Compound	Case	Functional	Mean distance from C to 3 Ge neighbours (for the defect's C, 64-site cell, one k-point) [Å]
Ge-I	defect pair of a substitutional C atom and a substitutional Sb atom (CGe–SbGe), trigonal C_3v center with net charge +1, cell parameters taken from experiment	RPBE	2.094